orthorhombic K4EuP2S8 [Ibam] / r2SCAN + spin-orbit coupling / spin magnetisation: 0.21 T
tetragonal Eu2H2IBr [P4mm] / r2SCAN + spin-orbit coupling / spin magnetisation: 1.22 T
ZrFe4Ga [F-43m] / r2SCAN + spin-orbit coupling / spin magnetisation: 1.14 T
cubic Co12Ni17 [I-43m] / r2SCAN + spin-orbit coupling / spin magnetisation: 1.30 T
cubic CuCr4GeS8 [F-43m] / r2SCAN + spin-orbit coupling / spin magnetisation: 0.52 T
cubic Mn2Pt6B [Fm-3m] / r2SCAN + spin-orbit coupling / spin magnetisation: 0.86 T
tetragonal V5Mn4Co [P4/mmm] / r2SCAN + spin-orbit coupling / spin magnetisation: 0.10 T
cubic Fr2KRuF6 [Fm-3m] / r2SCAN + spin-orbit coupling / spin magnetisation: 0.06 T
orthorhombic Sc6Mn2Ga [Immm] / r2SCAN + spin-orbit coupling / spin magnetisation: 0.25 T
cubic TiVWMn [F-43m] / r2SCAN + spin-orbit coupling / spin magnetisation: 0.37 T
cubic Nb6VPt [Pm-3] / r2SCAN + spin-orbit coupling / spin magnetisation: 0.15 T
cubic HfZrFeCo [F-43m] / r2SCAN + spin-orbit coupling / spin magnetisation: 0.23 T
monoclinic Eu2Mg3H10 [C2/m] / r2SCAN + spin-orbit coupling / spin magnetisation: 0.99 T
triclinic GdCuW2O8 [P-1] / r2SCAN + spin-orbit coupling / spin magnetisation: 0.54 T
orthorhombic Fe3Co2Ni3 [Immm] / r2SCAN + spin-orbit coupling / spin magnetisation: 1.88 T
cubic HfMnFeAl [F-43m] / r2SCAN + spin-orbit coupling / spin magnetisation: 0.79 T
BaMnO4 [P212121] / r2SCAN + spin-orbit coupling / spin magnetisation: 0.13 T
FeZn3 [Pm-3m] / r2SCAN + spin-orbit coupling / spin magnetisation: 0.49 T
cubic CuMn5Te8 [F-43m] / r2SCAN + spin-orbit coupling / spin magnetisation: 0.63 T
cubic MnCr2Se4 [Fd-3m] / r2SCAN + spin-orbit coupling / spin magnetisation: 0.85 T
tetragonal MnCoZn [I4mm] / r2SCAN + spin-orbit coupling / spin magnetisation: 1.49 T
cubic TaWFe4 [F-43m] / r2SCAN + spin-orbit coupling / spin magnetisation: 1.41 T
Zr3Mn2Pd [P4/mmm] / r2SCAN + spin-orbit coupling / spin magnetisation: 0.47 T
orthorhombic ZrFeGa [Imma] / r2SCAN + spin-orbit coupling / spin magnetisation: 0.36 T
CrAlGe [F222] / r2SCAN + spin-orbit coupling / spin magnetisation: 0.14 T [lab value: CrAlGe (TiSi2 type, Fddd): saturation moment per atom = 0.137 μB (5 K, spontaneous moment)]
tetragonal MnCoAl2 [P4/mmm] / r2SCAN + spin-orbit coupling / spin magnetisation: 0.60 T
AgInCr4Te8 [F-43m] / r2SCAN + spin-orbit coupling / spin magnetisation: 0.36 T
cubic NbVCrFe [F-43m] / r2SCAN + spin-orbit coupling / spin magnetisation: 0.23 T
MgZrFe4 [F-43m] / r2SCAN + spin-orbit coupling / spin magnetisation: 1.07 T
V4Fe3Ru2 [P-3m1] / r2SCAN + spin-orbit coupling / spin magnetisation: 0.56 T
NaLiTcF6 [P-31c] / r2SCAN + spin-orbit coupling / spin magnetisation: 0.31 T
Mn3Fe5 [Cmmm] / r2SCAN + spin-orbit coupling / spin magnetisation: 1.88 T